{"formula": "trigonal I6PbTh", "sg": "P-31c", "xc": "r2SCAN+rVV10", "shortest Th–I bond length [angstrom]": 3.07, "shortest Pb–I bond length [angstrom]": 3.21}
{"formula": "monoclinic HgLiNaTe2", "sg": "C2/m", "xc": "hybrid DFT (HSE06)", "computed minimum vertical gap between the valence and conduction bands [eV]": 1.45, "computed band gap in the presence of spin-orbit coupling [eV]": 1.07, "computed smallest direct gap including spin–orbit coupling (SOC) [eV]": 1.25}